Q: What does r²SCAN ΔSCF on r²SCAN+rVV10 geometries give for a surface Co atom (bonded to 9 Co, and to C of the adsorbate; 0.1 Å above the adsorbate-free surface's top heavy atom; one of 2 alike) beside the adsorbed product of the step OMe* → O* + CH3* (earlier: OMe is adsorbed alone) on clean Co(0001) surface (coverage 1.19 per nm²) (remark: the product may have lower forms; about the mean of a spin-split line)?
A: The ΔBE(Co 2p3/2) vs. the substrate peak is -0.09 eV, the initial-state part of BE(Co 2p3/2) − BE(substrate Co 2p3/2) is -0.13 eV and the final-state component of the Co 2p3/2 CLS (referenced to the substrate line) is 0.04 eV.